Computed values

Within r²SCAN+rVV10//rev-vdW-DF2, the reaction HCOOH* → HCO* + OH* on Ru(0001) precovered with 1.3 dmbd per nm² (1.59 nm² cell, dmbd: 2,3-dimethylbutadiene) (remark: the same calculation in rev-vdW-DF2 missed its lab check on clean surfaces' barriers; an adsorbed state may be short-lived) is found to have a reverse Ea relative to isolated adsorbed products of 0.63 eV. inward diffusion of F at the Sc-terminated ScSi(010) surface (axes c < a < b, 1.7 F atoms/nm², from its most stable site on the surface to that up to 2.15 Å deep) was studied in RPBE + harmonic transition-state theory on rescaled rev-vdW-DF2 geometries and vibrations (remark: not checked against measurements; the saddle leads to a state with a displaced host atom), where its log₁₀ k (T = 200 °C, k in s⁻¹) equals -27.1, its log₁₀ k (T = 300 °C, k in s⁻¹) equals -20.2 and its log₁₀ k (T = 400 °C, k in s⁻¹) equals -15.4. Within r²SCAN+rVV10, a zero-bias MIM junction of FE Hf₀.₅Zr₀.₅O₂(001) (Pca2_1) with Cr(110) on both sides (8 cation planes thick, ordered alloy, bcc Cr strained to fit the film, abrupt single-domain model, polarization counted from cubic fluorite, polarized from bottom to top, with one O moved from the film's outermost layer into the electrode at the bottom interface, one per 79 Å², neutral cell) (remark: not checked against measurements; the electrode is strained by up to 5.4%) is found to have a relaxed vacancy–Zr nearest-neighbor distance of 2.48 Å, a relaxed vacancy–O nearest-neighbor distance of 2.58 Å, a relaxed vacancy–Hf nearest-neighbor distance of 1.94 Å, a relaxed vacancy–Cr nearest-neighbor distance of 1.65 Å, a distance from the moved O to the nearest O (after relaxation) of 2.62 Å and a post-relaxation distance between the moved O and the closest Cr of 1.88 Å. Within r²SCAN+rVV10, the band of the O-H stretch of hydrogen-bonded OH bonded to two Al (2 modes per cell) at the reacting site before the step O-H* + (O)2HfCl2* → (O)3HfCl* + HCl (earlier: HfCl4 binds at O-H and loses Cl as HCl, then the grafted group loses Cl as HCl to another O-H) on surface-hydroxylated α-Al₂O₃(0001) with bridge-bonded OH at an areal density of 15.3 nm⁻² (1.4 nm² cell) (remark: such values missed their lab check in r2SCAN+rVV10; rough for a hydrogen-bonded group) is found to have an anharmonic wavenumber estimated from a Morse potential of 3391 cm^-1. Within RPBE//r²SCAN+rVV10, the reaction Sn(acnac)2* + F* + Hacnac(g) → Sn(acnac)3* + HF(g) (acnac = 4-iminopent-2-en-2-olate) at a top Sn atom (originally bonded to 6 F) on SnF₄(001) slab (1.65 nm² cell) (remark: not checked against measurements; a state may be metastable) is found to have a reaction energy of the ligand's uptake of 1.38 eV. the aqueous-phase reaction of F⁻ with SiH(SiH₃)₂-SiH₃ (Si cluster model) that breaks the Si-Si bond (3 further explicit waters, etchant at 1 mol/L, associative path) was studied in LC-ωPBE-D3(BJ)/SMD//B3LYP-D4 (remark: this method missed its lab check; the change with temperature is unreliable), where its log₁₀(k_TST/s⁻¹) per bond (80 °C, [etchant] = 1 M) equals -8.1. Within rev-vdW-DF2 on r²SCAN+rVV10 geometries, one H2O molecule in amorphous SnO2 (at one cell's bottleneck, in a ring of 5 Sn and 5 O atoms, centred 0.96 Å from the nearest atom of the undisturbed glass, closest contact H to O 1.33 Å) (remark: not checked against measurements; a learned potential made the glass; bonds of the glass change; for the intact gas, which may also react with the glass; the barrier is only a lower bound for its path) is found to have a permeation barrier (highest point on the lowest-barrier path through the glass, relative to the free gas) of 2.52 eV and an Ea for diffusion (highest transition state on the easiest route through the glass vs. the most stable site) of 2.98 eV. The reaction Ga-O + H2O → Ga-OH + H-O of one molecule with one Ga-O bond in amorphous InGaZnO₄ network (at one 1.91 Å bond picked for a low transition state, with the attacked Ga bonded to 5 O, and the leaving O to 2 Ga and 1 In at angles of 104° and 105° to the bond) was studied in r²SCAN on r²SCAN+rVV10 geometries (remark: not checked against measurements; a learned potential made the glass; other bonds change too; the search is unsure in glasses with a metal), where its reactant complex energy with respect to the isolated molecule and the empty glass equals -0.93 eV. Within HSE06-D3//r²SCAN+rVV10, hydroxylated wurtzite ZnO(0001) (5.6 bridging OH per nm²) with adsorbed CHF₃ (coverage 0.92 per nm², intact) (remark: not checked against measurements; the slab has an unscreened polarization field; a bond of the surface opens) is found to have an energy of adsorption, negative when adsorption is favorable of -0.34 eV. The reaction SiH2Cl* → SiH2* + Cl* (decomposition of an adsorbed fragment; the group's Cl moves to a surface Ge atom that is bonded to its site, and its Si atom bonds to a surface Ge atom that is bonded to its site) at neighbouring atoms of two dimers in one row (Ge-SiH2Cl and Ge-Cl) on otherwise clean Ge(001)-2×1 (2.56 nm² cell) was studied in transition-state theory on r²SCAN+rVV10 (remark: this method missed its lab check on barriers; the reference surface relaxed to a lower form), where its log₁₀ of the first-order rate constant for barrier crossing at 300 °C, in s⁻¹ equals 5.7, its log₁₀ of the first-order rate constant for barrier crossing at 400 °C, in s⁻¹ equals 6.7 and its log₁₀ of the first-order rate constant for barrier crossing at 500 °C, in s⁻¹ equals 7.4. One impact of a neutral 50 eV Kr atom on monoclinic HfO₂(1̄11) after fluorination to a coverage of 18.3 F/nm² (incident along the normal, aimed at a point 0.1 Å from the highest Hf atom, on a line that passes 0.54 Å from F 1.8 Å above the top and 0.10 Å from Hf at the top, slab at 0 K, depths below the host's highest atom, negative above it) was studied in r²SCAN molecular dynamics (remark: one trajectory, not a mean), where its slab kinetic energy at 43.8 fs equals 25.11 eV, its slab kinetic energy at 55 fs equals 29.60 eV, its slab kinetic energy at 102.1 fs equals 18.25 eV, its slab kinetic energy at 125.1 fs equals 16.24 eV, its slab kinetic energy at 144.7 fs equals 14.94 eV and its slab kinetic energy at 186 fs equals 12.54 eV. Within r²SCAN+rVV10, a substrate-free Hf₀.₅Zr₀.₅O₂ film 6 cation layers thick, cut parallel to the (1̄11) plane of the monoclinic P21/c crystal (Hf and Zr in alternate planes, bare, doped with 2 Sc for Hf and 1 O vacancy per 44 Å² cell, dopants in the middle layers) (remark: not checked against measurements) is found to have a mean CN_eff(Sc) of 5.85, a mean Sc bond distance of 2.111 Å, an average Bader charge of Sc of 2.09 e, a d_min(Sc–Sc) of 4.30 Å, a min. V_O–Sc spacing of 2.25 Å and a mean bond-vector change far from the dopant atoms of 0.05 Å. A Ga atom (bonded to 4 O; 3.84 Å from the defect) at an O vacancy (charge +2; the missing O was bonded to 1 Ga and 3 Zn; nearest metals Ga at 2.1 Å, Zn at 2.2 Å, Zn at 2.3 Å, Zn at 2.4 Å and Zn at 3.7 Å) in amorphous Ga-Zn oxide (Ga:Zn = 1:1) was studied in HSE06 on r²SCAN geometries (remark: such values missed their lab check; a learned potential made the glass), where its ⁷¹Ga NMR quadrupolar coupling parameter C_Q equals 21.1 MHz. Within r²SCAN-D4//ωB97X-D3(BJ), the gas-phase dissociative electron attachment e⁻ + AsMe2(NEtMe) → AsMe2 + NEtMe⁻ (remark: not checked against measurements) is found to have a thermochemical threshold at 0 K of 1.62 eV. Within TASK, an O vacancy near the o-HfO₂(100)/a-SiO₂ interface (1.8 Å into the orthorhombic HfO2 from interface 1, at a site bonded to 3 Hf) (remark: one site in one model; a metastable level in HSE06; the same calculation in HSE06 missed its lab check) is found to have a trap energy above the o-HfO₂ valence band maximum, +1/0 transition of 3.65 eV, a trap energy above the o-HfO₂ valence band maximum, 0/-1 transition of 4.68 eV and a trap energy above the o-HfO₂ valence band maximum, -1/-2 transition of 4.34 eV. Cd substituting for Zn at the 180° domain wall on (213̄0) in wurtzite ZnO (an IDB* with a kink every 2½ cells, whose step moves those kinks, charge 0, one defect per 89 Å² of wall) was studied in PBEsol on r²SCAN+rVV10 geometries (remark: not checked against measurements), where its activation energy of the single wall step that crosses the defect, taken in the easier direction equals 0.421 eV, its Ea for the wall step through the defect, harder direction equals 0.423 eV, its overall DW propagation barrier across the defect site (easier direction) equals 0.556 eV, its ΔE_barrier for the DW to pass the defect, overall, harder direction equals 0.580 eV and its energy barrier for moving the defect-free domain wall over the same wall area equals 0.482 eV.